[PBEsol] CdF₂ (P4₂/mnm): crystal density = 5.486 g/cm^3, average nearest-neighbor distance ⟨dNN⟩ = 2.214 Å, lattice constant a = 5.102 Å, length of lattice vector c = 3.498 Å, average nearest-neighbor distance at the 6-coordinate Cd site = 2.229 Å; vs expt.: CdF2 (Fm-3m): density 6.382 g/cm³ (293 K)
[PBEsol] Ge₃Sb₄ (P31c): crystal density = 5.518 g/cm^3, average nearest-neighbor distance ⟨dNN⟩ = 2.692 Å, lattice constant a = 11.15 Å, length of lattice vector c = 7.876 Å, average nearest-neighbor distance at the 3-coordinate Sb site = 2.722 Å
[r²SCAN] Ru₄C₃Si (R3): crystal density = 8.176 g/cm^3, average nearest-neighbor distance ⟨dNN⟩ = 2.012 Å, lattice constant a = 6.163 Å, length of lattice vector c = 8.677 Å, average nearest-neighbor distance at the 13-coordinate C site = 2.739 Å
[PBE+D3(BJ)] NbSSe (P3m1): crystal density = 5.652 g/cm^3, average nearest-neighbor distance ⟨dNN⟩ = 2.518 Å, lattice constant a = 3.361 Å, length of lattice vector c = 24.49 Å, average nearest-neighbor distance at the 6-coordinate Nb site = 2.531 Å